First-principles data

According to HSE06, CrAu4 (C2/m) (+3% biaxial strain in the (001) plane) has a theoretical band gap of 0.00 eV.